Computed values

L10 iron palladium (P4/mmm) by PBE -> ΔHf -0.06 eV per atom
tetragonal AgSe3 (P4/mmm) by PBE+D3(BJ) -> ΔHf 0.12 eV per atom